DFT results

Cs<sub>5</sub>AgAs<sub>2</sub> in R-3m; r2SCAN; Debye temperature (elastic) 107.8 K
Tl<sub>2</sub>PuCl<sub>6</sub> in P-3m1; PBEsol; maximum atom-resolved spin moment 3.951 Bohr magnetons
ZnSb<sub>2</sub>O<sub>6</sub> in P-31m; HSE06 (remark: doubtful: it includes the strain energy of another functional's geometry); formation energy per atom -1.42 eV atom⁻¹
Hf2SnV2Se10 in P-3m1; LDA; total magnetic moment per atom 0.14 Bohr magnetons per atom
CdI<sub>3</sub> in C2; mBEEF; strong-absorption onset (α = 10 μm⁻¹) 2.576 eV; 589 nm reflectivity 19.03 %; refractive index at 589 nm 2.548; Im(ñ) at 589 nm 0.000; refractive index at 193 nm 2.104; Im(ñ) at 193 nm 0.577
MgCdZn2Se2S2 in Cm; PBEsol; incompressibility 60 GPa
VRu<sub>3</sub> in Pm-3m; HSE06; incompressibility 322 GPa
VW2Se4Te2 in P3m1; rVV10; total magnetic moment per atom 0.11 Bohr magnetons per atom